Computed values

Task: estimate the RPBE result for CO adsorbed on Pt(111), with a quarter layer of O in fcc hollows (2×2) (coverage 0.94 per nm², intact) (remark: at best metastable, as a reacted form is lower in r2SCAN+rVV10; a bond of the surface opens).
Answer: shortest C-O bond length between adsorbate and surface 1.29 Å